Calculated properties

| crystal | case | method | remark | initial-state In 1s binding-energy shift (relative to its element's mean in the defect-free film) [eV] | initial-state In 1s binding-energy shift (relative to the same atom without the defect) [eV] |
|---|---|---|---|---|---|
| low-density a-InGaZnO4 (ρ = 5.53 g/cm³) | In atom (bonded to 5 O; 3.30 Å from the defect) at an O vacancy (charge 0; the missing O was bonded to 2 Ga and 3 Zn; nearest metals Zn at 1.7 Å, Ga at 1.7 Å, Ga at 2.3 Å, Zn at 2.4 Å and Zn at 2.5 Å) | r2SCAN meta-GGA | not checked against measurements; a learned potential made the glass; with the core hole its sign may differ | 0.32 | 0.11 |